Simulation summary

r2SCAN+U run on Cu2CoTi3(PO4)6 [P1] finished: V/N = 12.1 Å³ per atom
HSE run on Ba2Cu(AsO4)2 [P-1] finished: highest Cu on-site moment magnitude within atom-centered spheres = 0.74 μ_B
r2SCAN+rVV10 shifted to the HSE06 gap run on Se [P3_221] finished: zero-frequency electronic refractive index = 2.80, high-frequency relative permittivity = 7.84, real refractive index (589 nm) = 3.34, optical birefringence (λ → ∞) = 0.676, birefringence at a wavelength of 589 nm = 0.943, E_onset (direct absorption, α = 1/μm) = 1.97 eV; vs experiment: Se (amorphous): electronic permittivity = 6.6 (298 K); Se (amorphous, glassy): refractive index = 2.94 (at 400 nm); Se (trigonal, P3121): size of the birefringence = 1.04
r²SCAN run on Zn8Sb [I4/mmm] finished: V/N = 16.1 Å³ per atom
r²SCAN run on Ba2YGaO5 [P2_1/c] finished: number of 4p electrons per gallium atom in filled states = 0.9, barycentre of the filled part of the Ga 4p band referenced to the valence band edge E_v = -2.58 eV, number of 2p electrons per oxygen atom in filled states = 5.1, barycentre of the filled part of the O 2p band referenced to the valence band edge E_v = -1.25 eV
r2SCAN+rVV10 run on Rb2Na2ZrTe4 [C222] finished: electron effective mass for density of states calculations = 2.1 m0, 300 K effective density of conduction-band states N_C = 7.7e+19 per cm³, energy separation to the next conduction band = 0.06 eV, effective mass of a hole (m*_h) = 0.95 m0, m_dh* = 0.95 m0, effective valence band density of states (300 K) = 2.3e+19 per cm³
r²SCAN run on K2B2S7 [C2/c] finished: Bader volume averaged over K sites = 21.8 Å³, Bader volume averaged over B sites = 3.5 Å³, Bader volume averaged over S sites = 28.6 Å³
r²SCAN run on CaSn3O(PO4)3 [P2_1/m] finished: formation energy = -2.19 eV per atom
r²SCAN run on K5PaO5 [C2/m] finished: number of 2p electrons per oxygen atom in filled states = 5.0, barycentre of the filled part of the O 2p band referenced to the valence band edge E_v = -1.10 eV
r²SCAN run on NbFeAs [Pnma] finished: B_0 = 164 GPa
r2SCAN shifted to the HSE06 gap run on NaEuCr2O8 [I-4] finished: ordinary refractive index at 589 nm = 2.41, refractive index n_c at 589 nm = 2.27
r2SCAN shifted to the HSE06 gap run on MnSc3Se6 [R-3] finished: calculated offset of the absorption onset above the band gap = 0.04 eV, E_onset (direct absorption, α = 10/μm) = 0.77 eV, absorption coefficient at 589 nm from direct transitions = 11 per μm, limiting efficiency of a 0.5-micrometre-thick solar cell based on the direct absorption spectrum = 14.3 %